DFT results

monoclinic HfO2 (P21/c), (010) surface, 7.7 Å film by DFT (PBEsol) => mean NN distance 2.014 Å, height difference between the highest and lowest nuclei in the film 6.756 Å, shortest interatomic distance 1.921 Å
sillimanite (Al2SiO5) (Pnma), neutral O vacancy (next to 1 Si), 32-atom cell, from the pure elements by AM05 (remark: doubtful: it includes the strain energy of another functional's geometry) => formation energy E_f 6.22 eV
CoPtNiAl3 (Amm2) by DFT (PBEsol) => cell length a 2.997 Å, lattice constant b 4.101 Å, lattice parameter c 12.24 Å, density 8.691 g/cc, mean NN distance 2.485 Å, shortest interatomic distance 2.459 Å
Hf2NbN3 (Immm), (001) surface, 14.2 Å film by DFT (PBEsol) => surface energy γ 2.96 J/m2